YPd$_4$Ga$_3$ (P6$_3$/mmc), (0001) slab / r²SCAN / γ$_{surf}$: 1.2 J m-2
ZrNb$_3$Fe$_8$ (P3m1), (11-22) slab / r²SCAN / γ$_{surf}$: 2.6 J m-2